Simulation summary

L12 Ni3Pt (Pm-3m, no. 221)
functional: SevenNet-0 (machine-learned potential)
lowest optical phonon at the zone centre (negative if imaginary): 126.5 cm⁻¹

SnZnCl6, two-dimensional crystal, on the lattice of ZnGeCl6
functional: DFT-PBEsol
lowest optical phonon at the zone centre (negative if imaginary): 70.53 cm⁻¹